Calculations on a neutral Va_Sb center (site 4 of 4) in As₃Ga₆InSb₄ (space group Imm2) (28-atom supercell, elemental reference states) with r²SCAN yield an E_f of 3.13 eV.

Calculations on a neutral Ni vacancy (site 5 of 7) in PtNi14Cu (space group Amm2) (48-atom cell, from the pure elements) with GGA-PBEsol yield an E_f of 1.70 eV.

With rVV10, we obtain for a neutral Va_Ga center (site 1 of 3) in gallium monosulfide (space group C2/m) (36-atom simulation cell, S-rich chemical potentials) an E_f of 1.58 eV.

With r²SCAN, we obtain for a neutral Va_As center (5-fold site) in As₂Ge₂HfZr (space group P4mm) (24-atom supercell, elemental reference states) an E_f of 2.36 eV.

Calculations on a neutral Hᵢ center in Cu₄PdPt₄ (space group I4/mmm) (27-atom supercell, elemental reference states) with HSE06 (remark: doubtful: it includes the strain energy of another functional's geometry) yield an E_f of 0.10 eV.

Calculations on a neutral O vacancy in SrLa2AlO (space group P4/mmm) (30-atom cell, from the pure elements) with r²SCAN+D3(BJ)-ATM yield an E_f of 7.47 eV.

With HSE06, we obtain for a neutral La-on-Sb antisite in La4GaSb (space group C2/c) (24-atom cell, from the pure elements) (remark: doubtful: it includes the strain energy of another functional's geometry) an E_f of 3.59 eV.

With HSE06, we obtain for a neutral In vacancy (site 5 of 6) in In2PSb (space group Pm) (24-atom cell, from the pure elements) (remark: doubtful: it includes the strain energy of another functional's geometry) an E_f of 3.29 eV.